First-principles data

At the r2SCAN+D4 level, Zr4Si3Te5 (space group P-42m) shows a formation energy of -0.85 eV/atom.
According to r2SCAN+rVV10, CaLaRh2Si2 (space group P4/nmm) has a formation energy of -0.95 eV/atom.
At the r2SCAN+rVV10 level, Pb6I7Br7 (space group C2/m) shows a formation energy of -0.78 eV/atom.
At the r2SCAN level, Th2Sb2N (space group P-3m1) shows a formation energy of -0.73 eV/atom.